CCSD(T)//ωB97X-D3(BJ) predicts that gaseous SiMe(NCO) (name: (isocyanato)(methyl)silicon) (remark: not checked against measurements) has a vertical ionization energy of 8.79 eV, an adiabatic ionization energy (AIE) of 8.37 eV, a vertical electron affinity of 0.67 eV, an EA_ad of 0.89 eV and a vertical detachment energy of the anion of 1.06 eV.

a mean-field microkinetic model on optB88-vdW//rev-vdW-DF2 (worse than guessing on published processes) predicts that thermal ALD of Mo on Mo(110) from MoO2(acac)2, then O2 (doses: 10 Pa for 2 s then 100 Pa for 10 s, with 5 s purges, acac: acetylacetonate) (remark: this model missed its lab check; the model has no sink for the precursor's carbon, so any that stays limits growth; saturation is unsure, as dense layers rebuild the surface; no growth of Mo, with solid MoO2 favoured; that may be false, as this functional puts deposition too far uphill) has a net Mo growth per cycle at 100 °C of 0.00 atoms/nm² and a net Mo growth per cycle at 400 °C of 0.00 atoms/nm².

r²SCAN predicts that an O atom (bonded to 3 Ga; 3.93 Å from the defect) at interstitial H (charge -1; as a hydroxyl; nearest metals Zn at 2.5 Å, Ga at 2.5 Å, Ga at 2.6 Å, Ga at 2.8 Å and Ga at 3.2 Å) in amorphous oxide with a metal composition of In:Ga:Zn = 2:3:1 (remark: such values missed their lab check; a learned potential made the glass; metals trap two of the electrons, and in HSE06 such forms are almost never as stable as charge +1) has a ¹⁷O quadrupolar coupling constant C_Q of 6.22 MHz and an asymmetry parameter of the nuclear quadrupole interaction of 0.37.

RPBE predicts that BH$_3$ adsorbed on Ru(0001) precovered with 1 ML H in fcc hollows (coverage 0.99 per nm², intact) (remark: a bond of the surface opens) has a min. d(H–Ru), adsorbate H to surface Ru of 1.73 angstrom.

RPBE-D3//r2SCAN+rVV10 predicts that RuCp2 adsorbed on bare InP(110) (coverage 0.68 per nm², intact) (remark: the same calculation in r2SCAN+rVV10 missed its lab check) has an adsorption energy (negative if bound) of -0.60 eV.

r2SCAN on HSE06 geometries gives a vanadium dopant on a silicon site in α-quartz silica (charge -1, spin 1, about C2 symmetry, nucleus: O with 1 Si at 1.58 Å and 1 V at 1.86 Å, 1.86 Å from the atom with the most spin, mean of 4 alike) a ¹⁷O quadrupolar coupling constant C$_Q$ of -2.95 MHz and a net spin within the atom's Voronoi cell of 0.042 electrons.

RPBE//rev-vdW-DF2 predicts that *H$_2$O → *OH + *H over Co(0001) (remark: not checked against measurements) has a surface reaction energy ΔE, each adsorbate in its own cell of -0.40 eV.

ωB97M-V//ωB97X-D3(BJ) gives e + NO$_3$ → O + NO$_2$+ + 2e (dissociative ionization, gas phase) (parent molecule: the neutral radical of the nitrato ligand) (remark: not checked against measurements) a thermochemical threshold at 0 K of 11.71 eV.

LC-ωPBE-D3(BJ)/SMD//B3LYP-D4 gives Ge-O bond breaking by acid hydrolysis (H$_3$O⁺, aqueous) in the Ge(OH)F$_2$-OGe(OH)$_3$ cluster model of GeO$_2$ (3 further explicit waters, etchant at 1 mol/L, associative path) (remark: this method missed its lab check; probably too high, as the hydronium must stay beside the bond) a Gibbs free energy of activation ΔG‡ at 25 °C for the greatest climb from the reactants or any previously reached minimum of 60.3 kJ mol⁻¹ and a decadic logarithm of the Eyring–Polanyi rate per bond in s⁻¹ at 25 °C with etchant at 1 mol dm⁻³ of 2.2.

r2SCAN+rVV10//rev-vdW-DF2 gives the reaction Zr(CH3)(Cp)* → Zr(Cp)* + CH3* on Si-terminated ZrSi2(021) (axes c < a < b) (remark: the same calculation in rev-vdW-DF2 missed its lab check) an activation barrier relative to the adsorbed reactant of 0.15 eV.

r2SCAN+rVV10 gives In/Nb co-doped tetragonal HfO$_2$ (P42/nmc) with 6.25% In and 6.25% Nb on the cation sites (stress-free, one quasi-random Hf28In2Nb2O64 cell) (remark: the tetragonal cell is distorted, and is tetragonal only on average) a mass density of 10.030 g/cc and an effective polar phonon frequency of 220 cm-1.

CCSD(T)//ωB97X-D3(BJ) gives the dipolar dissociation (DD) channel e⁻ + InFCl$_2$ → Cl⁻ + [InFCl]⁺ + e⁻ (gas phase) (remark: not checked against measurements) a thermochemical threshold at 0 K of 8.65 eV.

r²SCAN gives a Ga atom (bonded to 4 O; 3.38 Å from the defect) at an O vacancy holding two H (charge 0; as two H on metals; the missing O was bonded to 2 In and 2 Zn; nearest metals Zn at 2.1 Å, In at 2.2 Å, Zn at 2.6 Å, In at 3.2 Å and Ga at 3.4 Å) in reduced-density amorphous InGaZnO$_4$ (ρ = 5.24 g cm⁻³) (remark: not checked against measurements; a learned potential made the glass; includes a lasting rearrangement of the glass; with the core hole its sign may differ) an initial-state Ga 1s core-level shift (CLS) from the mean Ga binding energy in the defect-free film of 0.22 eV and an initial-state Ga 1s core-level binding energy shift relative to the same atom in the defect-free structure of -0.14 eV.

r2SCAN+rVV10 predicts that an isolated slab with 8 metal-atom layers built from bulk ferroelectric Pca21 ZrO$_2$ in the (101) orientation (polar axis c, with 1 × (Cl⁻ added on the positive face and H⁺ added on the negative face) per 37 Å² cell) (remark: not checked against measurements) has a mean bond length of Cl bound to 1 cation (at the polarization's positive face) of 2.44 Å, a mean Bader charge of Cl bound to 1 cation (at the polarization's positive face) of -0.71 e, an average metal–oxygen bond distance for O bonded to 3 cations at the positively poled surface of 2.16 angstrom and a mean Bader charge q$_B$ of μ_3-O at the surface on the positive side of the polarization of -1.30 e.

rev-vdW-DF2 predicts that the reaction Si(CH3)(N(C(CH3)(NCH3))(CH3))* → Me-amd* + SiCH3* on Ir(111) (Me-amd: N,N'-dimethylacetamidinate) (remark: not checked against measurements) has a surface reaction energy ΔE, each adsorbate in its own cell of -0.38 eV.

ωB97M-V without VV10//ωB97X-D3(BJ) predicts that gaseous TeH (name: tellurium monohydride) (remark: not checked against measurements) has a mean static electronic polarisability of 6.15 Å³.

HSE predicts that W$_{\mathrm{Te}}$ in α-tellurium dioxide has a d$_{min}$(W–O), q = +2 of 1.71 angstrom, a W dopant offset from the lattice site at q = +2 of 0.12 angstrom, a d$_{min}$(W–O), q = 0 of 1.72 angstrom and a W dopant offset from the lattice site at q = 0 of 0.16 angstrom.

LAK on r2SCAN geometries predicts that an In atom (bonded to 5 O at 2.06 to 2.20 Å) in amorphous oxide with a metal composition of In:Ga:Zn = 3:1:1 (defect-free, quenched sample 3) (remark: such values missed their lab check, which had only other elements; a learned potential made the glass) has a C_Q (e²qQ/h) of ¹¹⁵In of -197 MHz.

r2SCAN+rVV10 gives the reaction La* + 3 F* + en(g) → La vacancy + LaF3(en)(g) (en = ethylenediamine) at a top La atom (originally bonded to 9 F) on LaF3(0001) (1.33 nm² cell) (remark: not checked against measurements) a total reaction energy per atom removed of 4.72 eV.

RPBE predicts that a single iridium adatom on tantalum (110) subjected to 1.5% in-plane biaxial compression (remark: the same calculation in r2SCAN+rVV10 missed its lab check on metal adatoms) has an adatom binding energy relative to the free atom (negative = bound) of -7.624 eV.

ωB97M-V//ωB97X-D3(BJ) gives the gas-phase dissociation SnF(OH)2⁻ → SnF(OH) + OH⁻ (remark: not checked against measurements) an E$_{diss}$ at 0 K of 3.28 eV.

r2SCAN-D4//ωB97X-D3(BJ) predicts that the reaction SiCl(CH$_3$)$_3$(g) + Si$_2$H$_6$(g) → CH$_3$SiCl(CH$_3$)SiH$_3$(g) + SiH$_3$CH$_3$(g) (remark: not checked against measurements) has a ΔH‡(298 K) relative to separated reactants on the singlet surface of 320.0 kJ mol⁻¹.

PBEsol on HSE06 geometries predicts that Zn on Si's site in beta-Si3N4 (space group P63/m) (charge 0, spin 1, about Cs symmetry, nucleus: Si with 4 N at 1.66 to 1.76 Å, 3.52 Å from the atom with the most spin, mean of 2 alike) has a net spin within the atom's Voronoi cell of 0.003 electrons.

CCSD(T)//ωB97X-D3(BJ) predicts that e + POF$_3$ → F + POF$_2$+ + 2e (dissociative ionization, gas phase) (remark: not checked against measurements) has a thermochemical threshold at 0 K of 16.11 eV.

RPBE-D3//r2SCAN+rVV10 predicts that pyrrole adsorbed on fluorinated α-Al2O3(0001), with 15.3 bridging F per nm² (coverage 0.73 per nm², intact) (remark: not checked against measurements) has an adsorption energy (negative if bound) of -0.31 eV.

r2SCAN+rVV10 predicts that one HCl molecule in fluorosilicate glass (SiOF) with 7% F (modelled as Si36F8O68) (at one cell's bottleneck, in a ring of 7 Si and 7 O atoms, centred 2.02 Å from the nearest atom of the undisturbed glass, closest contact H to O 1.80 Å) (remark: the glass is a bond-switching model) has a length of the activated jump of 5.2 angstrom, a largest net host-atom displacement for the hop across the barrier of 0.4 angstrom, a single-hop migration barrier from the shallower site (coarser settings) of 0.40 eV and an activation energy for that single hop out of the deeper well (coarser computational settings) of 1.26 eV.

B3LYP-D4/C-PCM with no outer waters predicts that [MnF(OH)(H$_2$O)$_4$](aq) (octahedral, sextet) has a Mn-F distance of 2.014 angstrom, a r(Mn-OH) of 2.037 angstrom, a shortest bond distance between manganese and an aqua ligand of 2.329 angstrom and a greatest manganese–oxygen bond length to an aqua ligand of 2.337 angstrom.

r²SCAN gives wurtzite AlN with Zn on 33.3% of the cation sites and Ta on 16.7% of the cation sites (stress-free, one quasi-random Al24Zn16Ta8N48 cell, single domain) (remark: not checked against measurements; linear only in small strains) a piezoelectric constant e$_{33}$ of 2.43 C/m2, a piezoelectric constant e$_{31}$ of -0.34 C/m2, a piezoelectric constant e$_{15}$ of -0.17 C/m2 and a thin-film piezoelectric stress constant e31,f (clamped) of -1.54 C/m2.

r2SCAN+rVV10 gives one calcium atom on free-standing monolayer 1H-MoS$_2$ with oxygen in place of one sulfur of the upper face (where it lands from above, in a periodic sheet of 81 atoms) (remark: the spin state depends on the k-mesh) an ε$_{HOMO}$ relative to E$_{vac}$ on the atom's side of -3.68 eV and an E$_{LUMO}$ vs. vacuum level on the side with the atom of -3.45 eV.

rev-vdW-DF2 on r2SCAN+rVV10 geometries predicts that one Co atom on a perfect, vacancy-free 1T-PtSe$_2$ ML sheet (freestanding) (remark: the same calculation in r2SCAN+rVV10 missed its lab check) has a binding strength at the deepest site, measured from the isolated atom (positive if bound) of 2.55 eV and a ΔE$_{TS}$ for atom permeation, referenced to the gas-phase atom of -1.60 eV.

r2SCAN+rVV10 predicts that one Pb atom adsorbed on free-standing monolayer h-BN with a six-atom (one-ring) hole whose 6 rim atoms are each capped by one H (remark: this method missed its lab check) has a binding strength at the deepest site, measured from the isolated atom (positive if bound) of 0.64 eV, a ΔE$_{TS}$ for atom permeation, referenced to the gas-phase atom of 0.68 eV, a most favourable site energy per Pb atom relative to bulk Pb of 2.46 eV, a formation energy of the pass-through transition state, referenced to bulk Pb of 3.78 eV, an energy relative to an adatom on the pristine sheet at its deepest site of -0.11 eV and a ΔE$_{TS}$ for passing through the sheet (ref. adatom on pristine sheet) of 1.21 eV.

GGA-PBEsol gives Ir_2 adsorbed on pristine β-Mo$_2$N(001) (lowest form found, unreacted with the surface) (remark: the same calculation in r2SCAN+rVV10 missed its lab check; rests on an intact structure that is metastable against reacting with the surface) an island binding energy per atom with respect to well-separated adatoms (> 0 if bound) of -0.33 eV, an energy to remove one atom from the cluster as an isolated adatom of -0.66 eV, an E/atom above the bulk metal of 1.49 eV and an E$_b$ = (E$_{slab}$ + n E$_{atom}$ − E$_{cluster}$/slab)/n of 6.88 eV.